Calculated properties

Bi4Sb2Te9 (C2/m), -3% uniaxial strain along [010]
functional: B3LYP
calculated band gap: 0.67 eV